Ti4CrWGa4 in P4/m, No. 83 was studied in TPSS (remark: doubtful: it includes the strain energy of another functional's geometry), where its formation energy referenced to the P4/mbm phases of Ti2CrGa2 and Ti2WGa2 equals -21.90 meV atom⁻¹.